r2SCAN meta-GGA gives BaNiSn3 (space group I4mm) a calculated band gap of 0.0 eV. DFT (PBEsol) predicts that Sc$_{4}$SnTe$_{4}$ (space group C2/m, #12) has a volume of 27 Å³/atom.